DFT results

formula  space group  method  B<sub>0</sub> [GPa]
CdNi<sub>2</sub>La<sub>2</sub>  Cmmm  DFT-r2SCAN  60
CdZnGe2P4  I-4  DFT-r2SCAN  79
TaGe<sub>2</sub>  P6<sub>2</sub>22  DFT-r2SCAN  164
YNi5Zn7  Imm2  DFT-r2SCAN  132
GdSiB  P-6m2  r2SCAN+rVV10  134
Sc<sub>2</sub>CO  R-3m  DFT-r2SCAN  174
Au<sub>5</sub>Mn<sub>2</sub>  C2/m  DFT-r2SCAN  137
As<sub>2</sub>Te<sub>2</sub>S  R-3m  r2SCAN+rVV10  37
Sn<sub>2</sub>SrP<sub>2</sub>  R-3m  DFT-r2SCAN  47
NdPt3Ga2  P6/mmm  DFT-r2SCAN  166
BiTbSe<sub>3</sub>  R3m  r2SCAN+rVV10  35
SnPb<sub>3</sub>S<sub>4</sub>  Pm-3m  r2SCAN+rVV10  61
PbSi<sub>7</sub>  P-43m  DFT-r2SCAN  82
YLa  P6<sub>3</sub>/mmc  DFT-r2SCAN  26
Sr<sub>2</sub>H<sub>3</sub>I  P-3m1  DFT-r2SCAN  35
ReHg<sub>7</sub>Cu<sub>16</sub>Si<sub>8</sub>Te<sub>24</sub>S<sub>8</sub>  Cm  r2SCAN+rVV10  61